Simulation summary

Ta$_{3}$Ni$_{7}$(21$\bar{3}$) (space group P$\bar{1}$), non-spin-polarized
functional: r2SCAN
work function: 4.81 eV

marcasite-type ruthenium diantimonide
functional: r2SCAN
shear modulus: 88 GPa
Young's modulus: 215 GPa